Computed values

We ran HSE06 (relaxed in HSE06) on interstitial H in amorphous InGaZnO4 (cooled at 3 K/ps) (168-atom sample no. 6, Fermi level at the conduction band minimum, against ½H2) (remark: a learned potential made the glass; the activation energy is too high, to judge by measurements) and found that its formation energy of the most stable site plus percolation barrier for migration, charge +1 is 0.40 eV.
When H interstitial in an amorphous In-Zn mixed oxide (In:Zn = 5:1 by moles of metal) (174-atom supercell, sample 2, EF at the CBM, referenced to ½H2) is calculated with r²SCAN (remark: a learned potential made the glass; the activation energy is too high, to judge by measurements), the formation energy of the most stable site plus percolation barrier for migration, charge +1 is -0.57 eV.
We ran DD-PBE0 on hydrogen interstitial (H_i) in amorphous Ga2O3 (180-atom supercell, sample 8, EF at the CBM, referenced to ½H2) (remark: a learned potential made the glass; the activation energy is too high, to judge by measurements) and found that its formation energy of the most stable site plus percolation barrier for migration, charge +1 is 1.86 eV.
When oxygen vacancy in amorphous In–Ga–Zn–O (In:Ga:Zn = 1:2:1) (171-atom supercell, sample 7, EF at the CBM, referenced to ½O2) is calculated with HSE06 (remark: a learned potential made the glass; not checked against measurements), the formation energy of the most stable site plus percolation barrier for migration, charge +2 is 4.08 eV.
When H interstitial in amorphous In-Ga-Zn-O (In:Ga:Zn = 4:2:3) (168-atom supercell, sample 4, EF at the CBM, referenced to ½H2) is calculated with HSE06 (relaxed in HSE06) (remark: a learned potential made the glass; the activation energy is too high, to judge by measurements), the formation energy of the most stable site plus percolation barrier for migration, charge +1 is 0.26 eV.
When V_O defect in amorphous In-Ga oxide, In/Ga = 2/1 (180-atom supercell, sample 8, EF at the CBM, referenced to ½O2) is calculated with HSE06 (remark: a learned potential made the glass; not checked against measurements; the highest saddle's energy is only estimated), the formation energy of the most stable site plus percolation barrier for migration, charge +2 is 2.26 eV.
When V_O defect in amorphous Ga-Zn oxide, Ga/Zn = 1/1 (averaged over samples, EF at the CBM, relative to ½O2) is calculated with r²SCAN (remark: a learned potential made the glass; not checked against measurements), the formation energy of the most stable site plus percolation barrier for migration, charge +2 is 4.52 eV.
When oxygen vacancy in amorphous In–Ga–Zn–O (In:Ga:Zn = 1:3:6) (154-atom supercell, sample 6, EF at the CBM, referenced to ½O2) is calculated with r²SCAN (remark: a learned potential made the glass; not checked against measurements; corrected for the glass's own relaxation), the formation energy of the most stable site plus percolation barrier for migration, charge +2 is 3.43 eV.
When H interstitial in an amorphous In-Ga mixed oxide (In:Ga = 1:5 by moles of metal) (180-atom supercell, sample 8, EF at the CBM, referenced to ½H2) is calculated with HSE06 (remark: a learned potential made the glass; the activation energy is too high, to judge by measurements), the formation energy of the most stable site plus percolation barrier for migration, charge +1 is 0.80 eV.
We ran HSE06 on V_O defect in amorphous Ga-Zn oxide, Ga/Zn = 5/1 (174-atom supercell, sample 2, EF at the CBM, referenced to ½O2) (remark: a learned potential made the glass; not checked against measurements) and found that its formation energy of the most stable site plus percolation barrier for migration, charge +2 is 5.24 eV.
When oxygen vacancy in amorphous In–Ga–Zn–O (In:Ga:Zn = 5:1:6) (162-atom supercell, sample 4, EF at the CBM, referenced to ½O2) is calculated with HSE06 (relaxed in HSE06) (remark: a learned potential made the glass; not checked against measurements), the formation energy of the most stable site plus percolation barrier for migration, charge +2 is 3.46 eV.
We ran HSE06 (relaxed in HSE06) on V_O defect in amorphous Ga-Zn oxide, Ga/Zn = 1/2 (156-atom supercell, sample 6, EF at the CBM, referenced to ½O2) (remark: a learned potential made the glass; not checked against measurements) and found that its formation energy of the most stable site plus percolation barrier for migration, charge +2 is 4.76 eV.
We ran HSE06 on oxygen vacancy in amorphous In–Ga–Zn–O (In:Ga:Zn = 2:3:1) (averaged over samples, EF at the CBM, relative to ½O2) (remark: a learned potential made the glass; not checked against measurements) and found that its formation energy of the most stable site plus percolation barrier for migration, charge +2 is 3.66 eV.
We ran r²SCAN on interstitial H in amorphous In-Zn oxide (In:Zn = 1:1) (162-atom sample no. 6, Fermi level at the conduction band minimum, against ½H2) (remark: a learned potential made the glass; the activation energy is too high, to judge by measurements) and found that its formation energy of the most stable site plus percolation barrier for migration, charge +1 is -0.23 eV.
We ran HSE06 (relaxed in HSE06) on H interstitial in amorphous In-Ga-Zn-O (In:Ga:Zn = 1:4:1) (174-atom supercell, sample 8, EF at the CBM, referenced to ½H2) (remark: a learned potential made the glass; the activation energy is too high, to judge by measurements) and found that its formation energy of the most stable site plus percolation barrier for migration, charge +1 is 0.92 eV.